Formula, Space group, Case, Method, Result
Ca2RhZn3, P63/mmc, -, MACE-MPA-0 (machine-learned potential), min. optical phonon freq. at Γ (imag. as negative) 74.47 cm-1
WFe3, Pm-3m, -, MACE-MPA-0 (machine-learned potential), volume per atom 11.6 Å^3/atom
A15 Nb3Pt, "Pm-3n, cubic", "Ga_Nb defect, 1 out of 24", DFT (PBEsol), substitutional energy -0.17 eV
GeI2, "R-3m, rhombohedral", -, r2SCAN meta-GGA, conduction-band effective mass 0.31 m₀
TiTaMo2, Cmcm, "(010) surface, 8.9 Å film", HSE06 hybrid DFT, N(E) within ~0.2 eV of E_F 0.816 states/eV per atom
barium tin sulfide (BaSnS3), "C2/m, monoclinic", -, mTASK, calculated band gap E_g 3.15 eV
intermetallic FeIr5In4, "P4/mmm, tetragonal", -, HSE06 hybrid DFT, calculated band gap E_g 0.00 eV
Ir7SbSi10, "Pm, monoclinic", middle dopant pair, HISS, N(E) within ~0.4 eV of E_F 0.134 states/eV per atom